At the PBEsol on r2SCAN+rVV10 geometries level, an orthorhombic (Pca2_1) ZrO2(111) ferroelectric capacitor with Ru(0001) electrodes at zero bias (6 cation planes thick, hcp Ru strained to fit the film, abrupt single-domain model, polarization counted from cubic fluorite, polarized from bottom to top, with one O vacancy just under cation plane 6 from the bottom (by its place in the cubic fluorite), on a site that is threefold in the bulk, one per 46 Å², neutral cell) (remark: not checked against measurements) shows a formation energy of a vacancy with respect to O2 at 0 K, without correction of 4.48 eV.
According to RPBE on r2SCAN+rVV10 geometries, a short-circuited Al(111)/wurtzite AlN(0001)/Al(111) capacitor (8 cation planes thick, fcc Al strained to fit the film, abrupt single-domain model, polarized from bottom to top, with one N vacancy in the layer of cation plane 6 from the bottom, one per 58 Å², neutral cell) (remark: not checked against measurements; an electrode reconstructed) has a formation energy of a vacancy with respect to N2 at 0 K, without correction of 4.67 eV.
At the LDA on r2SCAN+rVV10 geometries level, a wurtzite-phase AlN(0001) film with top and bottom IrAl(110) electrodes shorted together (8 cation planes thick, CsCl-type IrAl strained to fit the film, abrupt single-domain model, polarized from bottom to top, with one N vacancy in the outermost layer at the top interface, one per 83 Å², neutral cell) (remark: not checked against measurements; the electrode is strained by up to 5.8%) shows a formation energy of a vacancy with respect to N2 at 0 K, without correction of 3.36 eV.
According to PBEsol on r2SCAN+rVV10 geometries, a shorted capacitor of polar (Pca21) Hf0.5Zr0.5O2 (111) between Ir(111) electrodes (6 cation planes thick, ordered alloy, fcc Ir strained to fit the film, abrupt single-domain model, polarization counted from cubic fluorite, polarized from bottom to top, with one O vacancy just above cation plane 4 from the bottom (by its place in the cubic fluorite), on a site that is fourfold in the bulk, one per 45 Å², neutral cell) (remark: not checked against measurements) has a formation energy of a vacancy with respect to O2 at 0 K, without correction of 5.88 eV.
According to PBEsol on r2SCAN+rVV10 geometries, a short-circuited Pt(111)/wurtzite Al0.67Sc0.33N(0001)/Pt(111) capacitor (8 cation planes thick, ordered alloy with zigzag chains of the rarer cation, fcc Pt strained to fit the film, abrupt single-domain model, polarized from bottom to top, with one N vacancy in the layer of cation plane 7 from the bottom, one per 55 Å², neutral cell) (remark: not checked against measurements) has a formation energy of a vacancy with respect to N2 at 0 K, without correction of 3.37 eV.
At the r2SCAN+rVV10 level, a short-circuited Al(111)/wurtzite Al0.67Sc0.33N(0001)/Al(111) capacitor (8 cation planes thick, ordered alloy with zigzag chains of the rarer cation, fcc Al strained to fit the film, abrupt single-domain model, polarized from bottom to top, with one N vacancy in the layer of cation plane 3 from the bottom, one per 55 Å², neutral cell) (remark: not checked against measurements; an electrode reconstructed) shows a formation energy of a vacancy with respect to N2 at 0 K, without correction of 4.86 eV, a number of electrons donated by the defect to the bottom electrode's own atoms (Bader analysis) of 0.35 and an electrons transferred from defect to top-electrode atoms (Bader) of 0.06.
At the LDA on r2SCAN+rVV10 geometries level, a short-circuited Mo(110)/wurtzite Al0.67Sc0.33N(0001)/Mo(110) capacitor (8 cation planes thick, ordered alloy with zigzag chains of the rarer cation, bcc Mo strained to fit the film, abrupt single-domain model, polarized from bottom to top, with one N vacancy in the layer of cation plane 4 from the bottom, one per 83 Å², neutral cell) (remark: not checked against measurements) shows a formation energy of a vacancy with respect to N2 at 0 K, without correction of 4.76 eV.
According to RPBE on r2SCAN+rVV10 geometries, a shorted capacitor of polar (Pca21) Hf0.5Zr0.5O2 (111) between Rh(111) electrodes (6 cation planes thick, ordered alloy, fcc Rh strained to fit the film, abrupt single-domain model, polarization counted from cubic fluorite, polarized from bottom to top, with one O vacancy just under cation plane 6 from the bottom (by its place in the cubic fluorite), on a site that is fourfold in the bulk, one per 45 Å², neutral cell) (remark: not checked against measurements; includes a slide or shear of the stack) has a formation energy of a vacancy with respect to O2 at 0 K, without correction of 4.84 eV.